First-principles data

[DFT-r2SCAN] BaVSeS2 in Amm2: Curie temperature = 362 K, magnetic ordering temperature in the mean-field approximation = 762 K, Weiss temperature = 762 K, spin-wave bandwidth = 684 meV
[r²SCAN+U] MgV₃O₄F₄ in Pm, no. 6: Curie temperature = 114 K, magnetic ordering temperature in the mean-field approximation = 257 K, Weiss temperature = 166 K, spin-wave bandwidth = 190 meV
[r²SCAN+U] K₂MnVF₆ in Fm3̄m, no. 225: Curie temperature = 9.3 K, magnetic ordering temperature in the mean-field approximation = 14 K, Weiss temperature = -15 K, spin-wave bandwidth = 2.3 meV, Dsw = 15 meV Å², exchange stiffness coefficient = 0.08 pJ/m
[DFT-r2SCAN] MgInF6 in Fm-3m: Curie temperature = 100 K, magnetic ordering temperature in the mean-field approximation = 142 K, Weiss temperature = 142 K, spin-wave bandwidth = 648 meV